Computed values

HSE gives a Sr2La2O5(001) slab [Cmce, #64] (13.6 Å thick layer) a surface energy of 1.32 J/m².